Simulation summary

| crystal | space group | case | functional | remark | result |
|---|---|---|---|---|---|
| tetragonal Ba₃ZnON₂ | P4/mmm, No. 123 | V(N) defect | HSE06 | further charges may be stable | (+/0) defect level above the top of the valence band 1.29 eV; (+/0) defect level below the bottom of the conduction band 0.00 eV |
| rhombohedral Ga₃AlO₆ | R3̄, No. 148 | N(O) defect, 18f site at (0.0, 0.3, 0.38) | HSE06 | further charges may be stable | (3+/+) defect level above the top of the valence band 1.32 eV; (3+/+) defect level below the bottom of the conduction band 3.97 eV; (+/0) defect level above the top of the valence band 1.63 eV; (+/0) defect level below the bottom of the conduction band 3.65 eV; (0/-) defect level above the top of the valence band 2.26 eV; (0/-) defect level below the bottom of the conduction band 3.03 eV |
| HgCd2SeS2 | Cmc21 | Cd vacancy | r²SCAN+rVV10 with HSE06 band edges | - | (2+/0) defect level above the top of the valence band 0.51 eV; (2+/0) defect level below the bottom of the conduction band 0.88 eV; (0/2-) defect level above the top of the valence band 0.71 eV; (0/2-) defect level below the bottom of the conduction band 0.69 eV |
| monoclinic yttrium oxyfluoride (YOF) | P2₁/c, No. 14 | V(O) defect | r²SCAN with HSE06 band edges | further charges may be stable | (2+/+) defect level above the top of the valence band 3.32 eV; (2+/+) defect level below the bottom of the conduction band 3.33 eV; (+/0) defect level above the top of the valence band 4.41 eV; (+/0) defect level below the bottom of the conduction band 2.25 eV; (0/-) defect level above the top of the valence band 6.09 eV; (0/-) defect level below the bottom of the conduction band 0.57 eV |
| Sc4SeS5 | C2/m | Se vacancy | HSE06 | further charges may be stable | (2+/+) defect level above the top of the valence band 0.92 eV; (2+/+) defect level below the bottom of the conduction band 0.07 eV; (+/0) defect level above the top of the valence band 0.97 eV; (+/0) defect level below the bottom of the conduction band 0.02 eV |
| monoclinic hafnium dioxide | P2₁/c, No. 14 | (Sc(Hf) + Al(Hf)) complex | r²SCAN | the host may rearrange around Al_Hf–Sc_Hf(0) | (0/2-) defect level above the top of the valence band 0.72 eV |
| orthorhombic zinc orthostannate (Zn₂SnO₄) | Cmmm, No. 65 | Hᵢ defect | r²SCAN with HSE06 band edges | - | (+/0) defect level above the top of the valence band 2.47 eV; (+/0) defect level below the bottom of the conduction band 0.01 eV |
| RbCs2Ge2Br7 | C2/m | Tm-on-Ge substitution | r²SCAN+rVV10 with HSE06 band edges | 4f levels left out | (+/0) defect level above the top of the valence band 1.75 eV; (+/0) defect level below the bottom of the conduction band 0.02 eV |
| wurtzite-stannite Ag₂HgSnSe₄ | - | La(Hg) defect | HSE06 | - | (+/0) defect level above the top of the valence band 0.47 eV; (+/0) defect level below the bottom of the conduction band 0.00 eV |
| trigonal MgCdTe₂ | P3m1, No. 156 | V(Mg) defect | r²SCAN+rVV10 with HSE06 band edges | - | (-/2-) defect level above the top of the valence band 1.05 eV; (-/2-) defect level below the bottom of the conduction band 1.17 eV |
| Ga2TeS2 | Cc | F on Te's site | r²SCAN+rVV10 with HSE06 band edges | - | (+/-) defect level above the top of the valence band 1.34 eV; (+/-) defect level below the bottom of the conduction band 1.19 eV |
| La2MoO6 | I41/acd | interstitial Mo | r²SCAN with HSE06 band edges | - | (6+/4+) defect level above the top of the valence band 1.84 eV; (6+/4+) defect level below the bottom of the conduction band 2.16 eV; (4+/3+) defect level above the top of the valence band 2.17 eV; (4+/3+) defect level below the bottom of the conduction band 1.83 eV; (+/0) defect level above the top of the valence band 2.97 eV; (+/0) defect level below the bottom of the conduction band 1.03 eV |
| monoclinic BaAlNbO₅ | C2/c, No. 15 | K(Ba) defect | r²SCAN with HSE06 band edges | further charges may be stable | (0/-) defect level above the top of the valence band 1.18 eV; (0/-) defect level below the bottom of the conduction band 3.30 eV |
| cubic Zn₄P₆ON₁₂ | I4̄3m, No. 217 | S(N) defect | r²SCAN with HSE06 band edges | further charges may be stable | (+/-) defect level above the top of the valence band 3.79 eV; (+/-) defect level below the bottom of the conduction band 0.84 eV |
| tetragonal calcium tungsten oxide | - | Ca(W) defect | DD-RSH-CAM | further charges may be stable | (0/-) defect level above the top of the valence band 3.13 eV; (0/-) defect level below the bottom of the conduction band 4.20 eV; (-/2-) defect level above the top of the valence band 3.89 eV; (-/2-) defect level below the bottom of the conduction band 3.45 eV; (2-/4-) defect level above the top of the valence band 3.98 eV; (2-/4-) defect level below the bottom of the conduction band 3.36 eV |
| tetragonal MgCd₃Te₄ | I4̄2m, No. 121 | V(Te) defect | DD-RSH-CAM | - | (2+/0) defect level above the top of the valence band 1.31 eV; (2+/0) defect level below the bottom of the conduction band 1.17 eV |